{"formula": "rhombohedral Hg2PBr(11-20) slab", "sg": "R3m", "case": "thickness t = 6.5 Å", "xc": "LDA", "surface energy per unit area [J/m²]": 0.34}
{"formula": "TiW2", "sg": "Fmmm", "case": "(100) surface, 9.5 Å film", "xc": "r²SCAN+rVV10", "remark": "doubtful: it includes the strain energy of another functional's geometry", "surface energy per unit area [J/m²]": 3.58}
{"formula": "gudmundite (FeSbS)", "case": "(010) slab, thickness t = 5.8 Å", "xc": "PET-OMAD-S (machine-learned potential)", "surface energy per unit area [J/m²]": 1.03}
{"formula": "orthorhombic SnSiO4(110) slab", "sg": "C2221", "case": "thickness t = 10.2 Å", "xc": "LDA", "remark": "doubtful: it includes the strain energy of another functional's geometry", "surface energy per unit area [J/m²]": 0.43}
{"formula": "trigonal CdZnSe2 (cadmium zinc selenide)", "sg": "P3m1", "case": "(11-20) slab, thickness t = 8.4 Å", "xc": "Stillinger-Weber (force field)", "surface energy per unit area [J/m²]": 0.83}
{"formula": "wurtzite GaSb(10-10) slab", "sg": "P63mc", "case": "thickness t = 3.7 Å", "xc": "PBE+D3(BJ)", "remark": "doubtful: it includes the strain energy of another functional's geometry", "surface energy per unit area [J/m²]": 0.53}
{"formula": "NbWMo2", "sg": "Cmmm", "case": "(010) surface, 4.5 Å film", "xc": "PBEsol", "surface energy per unit area [J/m²]": 3.01}
{"formula": "orthorhombic MnFe3B2 (manganese iron boride)", "sg": "Fmm2", "case": "(110) slab, thickness t = 3.5 Å", "xc": "PET-OMat-S (machine-learned potential)", "surface energy per unit area [J/m²]": 2.64}
{"formula": "Cd4ZnS3Se2", "sg": "Imm2", "case": "(100) surface, 4.1 Å film", "xc": "PBEsol", "surface energy per unit area [J/m²]": 0.32}
{"formula": "cubic AlN(110) slab", "sg": "F-43m", "case": "thickness t = 6.2 Å", "xc": "r²SCAN+D3(BJ)", "remark": "doubtful: it includes the strain energy of another functional's geometry", "surface energy per unit area [J/m²]": 2.77}
{"formula": "rock salt InAs(001) slab", "case": "thickness t = 14.1 Å", "xc": "PW91", "surface energy per unit area [J/m²]": 0.38, "measured": "InAs (F-43m): surface energy 0.43 J/m² (single crystal, (110) face, indentation)"}
{"formula": "orthorhombic W-Ag compound W2Ag(010) slab", "sg": "Fmmm", "case": "thickness t = 6.6 Å", "xc": "MACE-MPA-0 (machine-learned potential)", "surface energy per unit area [J/m²]": 1.79}
{"formula": "tetragonal Ru-Co-Pt-Al compound Ru2CoPtAl4(110) slab", "sg": "P4/mmm", "case": "thickness t = 8.4 Å", "xc": "PBEsol", "surface energy per unit area [J/m²]": 2.21}
{"formula": "K2PdF4", "sg": "I4/mmm", "case": "(001) surface, 6.4 Å film", "xc": "PBEsol", "remark": "doubtful", "surface energy per unit area [J/m²]": 0.22}
{"formula": "orthorhombic Nb-V compound Nb3V(100) slab", "sg": "Pmma", "case": "thickness t = 9.6 Å", "xc": "PET-OMat-S (machine-learned potential)", "surface energy per unit area [J/m²]": 2.17}
{"formula": "wurtzite BN(11-20) slab", "case": "thickness t = 5.1 Å", "xc": "SCAN", "remark": "doubtful: it includes the strain energy of another functional's geometry", "surface energy per unit area [J/m²]": 2.30}
{"formula": "trigonal CdZnSSe(11-20) slab", "sg": "P3m1", "case": "thickness t = 8.1 Å", "xc": "PBE", "remark": "doubtful: it includes the strain energy of another functional's geometry", "surface energy per unit area [J/m²]": 0.27}
{"formula": "rhombohedral TiWCP(11-20) slab", "sg": "R3m", "case": "thickness t = 6.3 Å", "xc": "PBE", "remark": "doubtful: it includes the strain energy of another functional's geometry", "surface energy per unit area [J/m²]": 2.10}
{"formula": "trigonal CuFeSe2 (copper iron selenide)", "sg": "P3m1", "case": "(11-20) slab, thickness t = 5.9 Å", "xc": "PBE", "surface energy per unit area [J/m²]": 0.13}
{"formula": "beta-Si3N4(0001) slab", "case": "thickness t = 7.3 Å", "xc": "LDA", "remark": "doubtful: it includes the strain energy of another functional's geometry", "surface energy per unit area [J/m²]": 3.06, "measured": "Si3N4 (phase not stated): mean surface energy 1.8 J/m² (powder, clean, not oxidised)"}
{"formula": "orthorhombic Ta2NbSi6 (tantalum niobium silicide)", "sg": "C222", "case": "(001) slab, thickness t = 13.2 Å", "xc": "PBEsol", "remark": "doubtful: it includes the strain energy of another functional's geometry", "surface energy per unit area [J/m²]": 2.74}
{"formula": "orthorhombic VW2Si6 (vanadium tungsten silicide)", "sg": "Immm", "case": "(001) slab, thickness t = 4.8 Å", "xc": "PBEsol", "surface energy per unit area [J/m²]": 2.98}
{"formula": "zinc blende GaP(110) slab", "sg": "F-43m", "case": "thickness t = 3.8 Å", "xc": "PET-MAD-S 1.6 (machine-learned potential)", "surface energy per unit area [J/m²]": 0.71, "measured": "surface energy 1.9 J/m² (zinc-blende, (110) face)"}
{"formula": "cubic Ca2OsH6 (calcium osmium hydride)", "sg": "Fm-3m", "case": "(111) slab, thickness t = 16.5 Å", "xc": "PBE", "remark": "doubtful: it includes the strain energy of another functional's geometry", "surface energy per unit area [J/m²]": 0.50}
{"formula": "orthorhombic MoB4 (molybdenum boride)", "sg": "Immm", "case": "(110) slab, thickness t = 10.1 Å", "xc": "PBEsol", "surface energy per unit area [J/m²]": 2.29}
{"formula": "NaScHgCd", "sg": "P4mm", "case": "(110) surface, 9.8 Å film", "xc": "PET-OMat-S (machine-learned potential)", "surface energy per unit area [J/m²]": 0.60}
{"formula": "orthorhombic CoNiAlAs (cobalt nickel aluminum arsenide)", "sg": "Pmc21", "case": "(010) slab, thickness t = 17.1 Å", "xc": "AM05", "remark": "doubtful: it includes the strain energy of another functional's geometry", "surface energy per unit area [J/m²]": 2.45}
{"formula": "orthorhombic PtNiGeSi(100) slab", "sg": "Pmn21", "case": "thickness t = 3.5 Å", "xc": "PBEsol", "surface energy per unit area [J/m²]": 1.37}
{"formula": "AuCd-type MoIr(001) slab", "case": "thickness t = 4.8 Å", "xc": "PBEsol", "surface energy per unit area [J/m²]": 2.80}
{"formula": "beta-BeO(100) slab", "case": "thickness t = 11.5 Å", "xc": "r2SCAN", "surface energy per unit area [J/m²]": 0.98}
{"formula": "Ti3MoN2", "sg": "Imm2", "case": "(010) surface, 8.4 Å film", "xc": "PET-OMat-S (machine-learned potential)", "surface energy per unit area [J/m²]": 1.80}
{"formula": "FeW3", "sg": "Fm-3m", "case": "(110) surface, 8.7 Å film", "xc": "PBEsol", "surface energy per unit area [J/m²]": 3.23}